DFT results

According to DFT-LDA, trigonal MgZnSSe (space group #156) has a calculated smallest direct gap of 1.599 eV.
At the DFT-LDA level, cubic InF3 (space group #221) ((001) in-plane biaxial strain of -3.6%, no out-of-plane cell relaxation) shows a calculated smallest direct gap of 4.632 eV. In the lab, unstrained InF3 (R-3c) shows a band gap of 8.2 eV.
According to HSE, NaScO2 (space group I41/amd) has a calculated smallest direct gap of 5.330 eV.
At the HSEsol level, tetragonal InGaB2N4 (space group #111) shows a calculated smallest direct gap of 3.036 eV.
According to GGA-PBE, a sheet of GeSSe (on the lattice of SnSSe) has a calculated smallest direct gap of 0.739 eV.
According to GW (G₀W₀@PBE), BeO (space group P42/mnm) (-2% biaxial strain in the (001) plane) has a calculated smallest direct gap of 10.23 eV. Measurements on unstrained BeO (P63mc) find a band gap of 10.6 eV.
According to HSE, GeSi2 (space group P-3m1) has a calculated smallest direct gap of 1.734 eV.
According to r²SCAN0, monoclinic GeSiO4 (space group #4) has a calculated smallest direct gap of 7.573 eV.